Calculated properties

r2SCAN+SOC run on Na₂ThSnS₄ [P2/m] finished: CBM effective mass = 0.98 m_0